Calculations on Zn2SnGeAs4 (I-4) with PET-OMat-S (machine-learned potential) yield an energy of formation of -0.17 eV per atom.

With DFT (r2SCAN), we obtain for Y2ZrC3 (#139) an energy of formation of -0.42 eV per atom.

Calculations on ZnPb3Sn2Te6 (C2/m) with DFT (PBEsol) yield an energy of formation of -0.28 eV per atom.

Calculations on HfTa2NbC4 (Pmm2) with DFT (LDA) yield an energy of formation of -0.78 eV per atom.

Calculations on LaPtCu2 (#160) with DFT (PBEsol) yield an energy of formation of -0.45 eV per atom.

With DFT (PBEsol), we obtain for Sr2SH2 (#139) an energy of formation of -1.17 eV per atom.

Calculations on Ni4Ga3Ge (#123) with DFT (r2SCAN) yield an energy of formation of -0.27 eV per atom.

Calculations on Nb4AuC2S (#187) with DFT (r2SCAN) yield an energy of formation of -0.75 eV per atom.